BaCO<sub>3</sub>(101)/AlP(100) interface
functional: r2SCAN+rVV10 with HSE06 band edges
valence offset (film less substrate): -3.09 eV
conduction offset (film less substrate): 0.909 eV